AsSeI (P3m1) was studied in rev-vdW-DF2, where its bulk modulus equals 27 GPa. Ta6AlSi (Pm-3) was studied in MACE-MPA-0 (machine-learned potential), where its bulk modulus equals 206 GPa.